DFT results

DFT (r2SCAN) gives trigonal BaMgHg$_2$Al$_2$ intermetallic (P$\bar{3}$m1) (remark: without LO-TO splitting) a highest optical phonon frequency at Γ of 252 1/cm.